uncovered (110) face of tantalum, surface Ta atom (bonded to H and 10 Ta, and to P of the adsorbate; 0.1 Å above the adsorbate-free surface's top heavy atom; Ta-Ta 2.78 to 3.55 Å, Ta-adsorbate P 2.43 Å; one of 2 alike) beside reacted PH3 (split into P (on Ta) and 3 × H (on Ta)), surface concentration Γ = 0.81 nm⁻²; RPBE ΔSCF on r2SCAN+rVV10 geometries (remark: its lab check passed, but had no case like this; other products may be lower); BE(Ta 4f7/2) relative to the Fermi edge with single-line experimental calibration 21.91 eV; binding energy offset of the tantalum 4f7/2 photoemission peak from the substrate's own peak 0.34 eV
hafnium zirconate (HfZrO4) [Pc], gallium-vacancy pair (GaHf–VO), 2Hf+1Zr-coordinated O site (mean 2.11 Å), net spin polarization 0 μB in the +1 charge state and 1 μB in the 0 charge state, +1 state taken in its metastable configuration; r²SCAN (remark: one charge is never the lowest (negative U); such energies were too low in their lab check); vertical emission energy for radiative electron capture at charge state +1 0.15 eV; vertical photoionisation energy for electron release from charge state 0 2.59 eV
GaN(10-10), with one OH on each top Ga and one H on each top N, after replacing 6.1 OH per nm² by F, reaction OH(surface) + 1/2 F2(g) → F(surface) + 1/2 O2(g) + 1/2 H2(g), 0.99 nm² cell; r2SCAN+rVV10 (remark: not checked against measurements); mean ΔE_rxn from zero up to this coverage -0.59 eV
Ir in place of one Ru atom 3.0 Å below the Ru(10-10) surface; rev-vdW-DF2 (remark: this method missed its lab check on pure metals); Ir-for-Ru substitution energy vs. solid iridium and ruthenium -0.13 eV; energy of segregation from the corresponding site 4.6 Å deep to this site (negative if favorable) 0.11 eV
amorphous InGaZnO4 with 6.9 OH per nm², reaction O-Ti(NMe2)3* + H2O → O-Ti(NMe2)2(OH)* + HNMe2 (co-reactant's ligand exchange; following O-H* + Ti(NMe2)4 → O-Ti(NMe2)3* + HNMe2; the grafted Ti is bonded to two O of the surface), 1.16 nm² cell; RPBE//r2SCAN+rVV10 (remark: r2SCAN+rVV10 missed its lab check on barriers; a higher saddle may lie on the way; one patch of a glass that a learned potential made; the path ends above the lowest product, and the step's own rise may be far lower); effective energy barrier including the desorption step (largest climb from any state to any later state) 0.82 eV
diffusion of the interstitial F along the Σ11 (113)[1-10] symmetric tilt grain boundary in fluorite NiSi2; r²SCAN (remark: not checked against measurements; some host atoms leave their sites in the lowest form); E_seg relative to the same defect in bulk NiSi2 (negative = bound) -2.49 eV
O-adsorbed NiSi(010) (10.6 atoms/nm² on the bare surface, Pnma setting with b shortest), removal of one surface atom as SiO(g), lateral cell area of 1.13 nm²; rev-vdW-DF2//r2SCAN+rVV10 (remark: not checked against measurements; a rebuilt layer, which a real surface needn't reach; an upper bound; the starting surface has a lower form); ΔE_removal at the most favorable site found, with any ligands drawn from the surface 4.10 eV
germanium (100)-(2×1) surface whose dimers each carry one SH and one H, with SH always on the same side of the row, etch step (*Ge)2(*GeH)Ge(SH) + HBr(g) → (*Ge)2(*GeH)GeBr + H2S(g) (HBr replacing SH), reacting Ge with initial Ge–S 2.27 Å and Ge–Ge 2.45, 2.46, 2.51 Å, 2.27 Å bond cleaved, 1.28 nm² supercell; HSE06-D3(BJ)//r2SCAN+rVV10 with a CCSD(T) cluster correction (remark: not checked against measurements); adsorption energy E_ads before reaction (negative = exothermic) -0.30 eV; E(separated products) − E(separated reactants) -0.37 eV; energy change on forming the adsorbed products from the separated reactants -0.60 eV; desorption energy of the gas-phase product 0.23 eV
CH3CH(CH3)OH* → CH3CH(CH3)O* + H* on Co(0001); harmonic transition-state theory on r2SCAN+rVV10//rev-vdW-DF2 (remark: the same calculation in rev-vdW-DF2 missed its lab check on barriers); lg(k_fwd/s⁻¹) at 200 °C 7.1; lg(k_fwd/s⁻¹) at 300 °C 8.1; lg(k_fwd/s⁻¹) at 400 °C 8.9; log₁₀(k_−1/s⁻¹), reverse step, per site with θ = 1 for each reacting adsorbate, T = 300 °C -2.0; reactive sticking coefficient at 300 °C (log10) -1.4
gas-phase ligand exchange Mo((CH3)3CN)2(N(CH3)2)2 + SiH(CH3)3 → MoH((CH3)3CN)2(N(CH3)2) + Si(CH3)3(N(CH3)2); ωB97M-V//ωB97X-D3(BJ) (remark: not checked against measurements); H(TS) − H(separated reactants) at 298 K on the singlet (S = 0) surface 59.9 kJ mol⁻¹
AlN(10-10) slab with a single H adsorbed on every top-layer N and a single NH2 on every top-layer Al, band of the bend of NH bonded to three Al (the 3rd highest in wavenumber of 4 such; one mode per cell) at the reacting site after the step N-H* + HfCl4 → N-HfCl3* + HCl, lateral cell size 0.9 nm²; HSE06-D3(BJ) (remark: not checked against measurements; this method's intensities are noisy here, and weak ones by twofold or more; the product may have lower forms); per-cell infrared absorption intensity for light polarized normal to the surface 7.0 km/mol
amorphous In-Zn mixed oxide with a molar In-to-Zn ratio of 5:1, O atom (bonded to 4 In; 3.64 Å from the defect) at interstitial H (charge -1; as a hydroxyl; nearest metals Zn at 2.6 Å, In at 2.6 Å, In at 2.7 Å, In at 2.8 Å and In at 2.8 Å); r²SCAN (remark: such values missed their lab check; a learned potential made the glass; it may ionize in a larger cell; metals trap two of the electrons, and in HSE06 such forms are almost never as stable as charge +1; includes a lasting rearrangement of the glass); ¹⁷O QCC (C_Q) -1.16 MHz; asymmetry ηQ of the quadrupole coupling tensor 0.61
alpha-aluminum(III) oxide, chlorine-zirconium pair (ClO–ZrAl), charge 0, spin 1, about C1 symmetry, nucleus: O with 3 Al at 1.78 to 1.92 Å and 1 Zr at 2.11 Å, 2.11 Å from the atom with the most spin; r2SCAN on HSE06 geometries (remark: the ground state is unsure; the sign means little, as η is near 1); ¹⁷O nuclear quadrupole coupling e²Qq/h 2.22 MHz
hydroxyl-covered monoclinic HfO2(-111) with OH densities of 2.3 nm⁻² (terminal) and 2.3 nm⁻² (bridging), Ti atom (in C6H14O2Ti; bonded to 2 O, and to 3 O of the surface) of the adsorbed product of the step O-H* + O-Ti(OiPr)3* → (O)2Ti(OiPr)2* + iPrOH (earlier: Ti(OiPr)4 binds at O-H and loses OiPr as iPrOH), surface concentration Γ = 0.76 nm⁻²; HSE06 ΔSCF on r2SCAN+rVV10 geometries (remark: its lab check passed, but had no case like this; its calibration, in a metal, may not carry over; the product may have lower forms; less sure for a transition metal in a compound); BE(Ti 2p3/2) relative to E_vac of the surface prior to adsorption (single-line experimental calibration) 462.36 eV
B GB diffusion in fcc Ir (along the Σ3(112)[1-10] STGB); RPBE (remark: the same calculation in r2SCAN missed its lab check); energy change on segregation from the lowest-energy site in bulk Ir (negative if energetically favourable) -1.45 eV
ZnEt2 adsorbed on β-Si3N4(0001) with 6.0 Si-H and 6.0 NH per nm², associative (non-dissociative) adsorption at 0.67 nm⁻²; r2SCAN+rVV10; deformation energy of the surface 0.01 eV; molecular deformation energy on adsorption 0.05 eV; E_int between the deformed adsorbate and surface -0.70 eV; adsorption energy contribution from nonlocal vdW correlation -0.37 eV